Cs₂Te₃ (Cmc2₁, no. 36), +2% uniaxial deformation along [100] / DFT (r2SCAN) / longest center-to-vertex distance in the Cs coordination polyhedron: 4.132 Å / ⟨ε_⊥⟩: -0.544 %
Cs₄Ag₂PAs (Amm2, no. 38), biaxially strained by -0.8% in the (100) plane / hybrid DFT (HSE06) / longest center-to-vertex distance in the Cs coordination polyhedron: 4.410 Å / lattice strain perpendicular to the (100) planes: 0.841 %
Cs3RbIr2Cl2Br10 (Pmm2), at 4 GPa / DFT (r2SCAN) / longest center-to-vertex distance in the Cs coordination polyhedron: 3.585 Å / relative volume variation: -16.23 %